DFT results

La<sub>4</sub>Mg<sub>3</sub>Co (P4/mmm) by r2SCAN -> C<sub>abs</sub>/V of a small sphere in water (400–700 nm) 19 μm²/μm³, C<sub>abs</sub>/V of a small sphere in water (700–1350 nm) 5.6 μm²/μm³
LaYIn<sub>2</sub> (P4/mmm) by r2SCAN -> C<sub>abs</sub>/V of a small sphere in water (400–700 nm) 16 μm²/μm³, C<sub>abs</sub>/V of a small sphere in water (700–1350 nm) 3.8 μm²/μm³
ZrTa<sub>2</sub>C<sub>3</sub> (Immm) by r2SCAN -> C<sub>abs</sub>/V of a small sphere in water (400–700 nm) 23 μm²/μm³, C<sub>abs</sub>/V of a small sphere in water (700–1350 nm) 6.9 μm²/μm³
CaLaZnSn (F-43m) by r2SCAN -> C<sub>abs</sub>/V of a small sphere in water (400–700 nm) 14 μm²/μm³, C<sub>abs</sub>/V of a small sphere in water (700–1350 nm) 7.5 μm²/μm³
Ba2GeAsP (P21/m) by r2SCAN+rVV10 -> C<sub>abs</sub>/V of a small sphere in water (400–700 nm) 16 μm²/μm³, C<sub>abs</sub>/V of a small sphere in water (700–1350 nm) 4.8 μm²/μm³
Ca<sub>2</sub>Ni<sub>4</sub>ZnGe<sub>3</sub> (P-4m2) by r2SCAN -> C<sub>abs</sub>/V of a small sphere in water (400–700 nm) 28 μm²/μm³, C<sub>abs</sub>/V of a small sphere in water (700–1350 nm) 5.8 μm²/μm³
ScVC<sub>2</sub> (P6<sub>3</sub>/mmc) by r2SCAN -> C<sub>abs</sub>/V of a small sphere in water (400–700 nm) 18 μm²/μm³, C<sub>abs</sub>/V of a small sphere in water (700–1350 nm) 9.0 μm²/μm³
Ga3Ge (P63/mmc) by r2SCAN -> C<sub>abs</sub>/V of a small sphere in water (400–700 nm) 1.8 μm²/μm³, C<sub>abs</sub>/V of a small sphere in water (700–1350 nm) 0.51 μm²/μm³
CaCu<sub>2</sub>GaSi (Imm2) by r2SCAN -> C<sub>abs</sub>/V of a small sphere in water (400–700 nm) 17 μm²/μm³, C<sub>abs</sub>/V of a small sphere in water (700–1350 nm) 6.9 μm²/μm³
Nb<sub>12</sub>InSb<sub>3</sub> (Pmmm) by r2SCAN -> C<sub>abs</sub>/V of a small sphere in water (400–700 nm) 10 μm²/μm³, C<sub>abs</sub>/V of a small sphere in water (700–1350 nm) 3.9 μm²/μm³
Au<sub>2</sub>SiBi (R-3m) by r2SCAN -> C<sub>abs</sub>/V of a small sphere in water (400–700 nm) 8.1 μm²/μm³, C<sub>abs</sub>/V of a small sphere in water (700–1350 nm) 2.3 μm²/μm³
AgAu<sub>3</sub> (P6<sub>3</sub>/mmc) by r2SCAN -> C<sub>abs</sub>/V of a small sphere in water (400–700 nm) 32 μm²/μm³, C<sub>abs</sub>/V of a small sphere in water (700–1350 nm) 1.0 μm²/μm³
Ti<sub>2</sub>Ta<sub>3</sub>Al<sub>3</sub> (Pmmm) by r2SCAN -> C<sub>abs</sub>/V of a small sphere in water (400–700 nm) 13 μm²/μm³, C<sub>abs</sub>/V of a small sphere in water (700–1350 nm) 4.3 μm²/μm³
cubic Mo₃AuN (Pm-3m) by r2SCAN -> C<sub>abs</sub>/V of a small sphere in water (400–700 nm) 12 μm²/μm³, C<sub>abs</sub>/V of a small sphere in water (700–1350 nm) 3.7 μm²/μm³
SrNi<sub>2</sub>Sn (Pmma) by r2SCAN -> C<sub>abs</sub>/V of a small sphere in water (400–700 nm) 27 μm²/μm³, C<sub>abs</sub>/V of a small sphere in water (700–1350 nm) 6.7 μm²/μm³
ThCr2Si2-type YIr<sub>2</sub>Si<sub>2</sub> by r2SCAN -> C<sub>abs</sub>/V of a small sphere in water (400–700 nm) 18 μm²/μm³, C<sub>abs</sub>/V of a small sphere in water (700–1350 nm) 5.3 μm²/μm³
Ag2Au3Sn2 (P-1) by r2SCAN -> C<sub>abs</sub>/V of a small sphere in water (400–700 nm) 15 μm²/μm³, C<sub>abs</sub>/V of a small sphere in water (700–1350 nm) 4.0 μm²/μm³
Mo<sub>6</sub>ZnSi (Pm-3) by r2SCAN -> C<sub>abs</sub>/V of a small sphere in water (400–700 nm) 8.5 μm²/μm³, C<sub>abs</sub>/V of a small sphere in water (700–1350 nm) 3.4 μm²/μm³
Zr<sub>2</sub>Ir<sub>3</sub>Al<sub>9</sub> (Cmcm) by r2SCAN -> C<sub>abs</sub>/V of a small sphere in water (400–700 nm) 9.9 μm²/μm³, C<sub>abs</sub>/V of a small sphere in water (700–1350 nm) 2.8 μm²/μm³
Na<sub>2</sub>GaAs<sub>2</sub> (C2/m) by r2SCAN -> C<sub>abs</sub>/V of a small sphere in water (400–700 nm) 8.1 μm²/μm³, C<sub>abs</sub>/V of a small sphere in water (700–1350 nm) 5.2 μm²/μm³
NiRuGe<sub>4</sub> (I4/mcm) by r2SCAN -> C<sub>abs</sub>/V of a small sphere in water (400–700 nm) 12 μm²/μm³, C<sub>abs</sub>/V of a small sphere in water (700–1350 nm) 5.9 μm²/μm³
EuAuIn2 (Cmcm) by r2SCAN -> C<sub>abs</sub>/V of a small sphere in water (400–700 nm) 14 μm²/μm³, C<sub>abs</sub>/V of a small sphere in water (700–1350 nm) 5.3 μm²/μm³
Y<sub>3</sub>RhGe<sub>3</sub> (C2/m) by r2SCAN -> C<sub>abs</sub>/V of a small sphere in water (400–700 nm) 14 μm²/μm³, C<sub>abs</sub>/V of a small sphere in water (700–1350 nm) 7.3 μm²/μm³
cubic Laves phase NdMg<sub>2</sub> by r2SCAN -> C<sub>abs</sub>/V of a small sphere in water (400–700 nm) 21 μm²/μm³, C<sub>abs</sub>/V of a small sphere in water (700–1350 nm) 5.2 μm²/μm³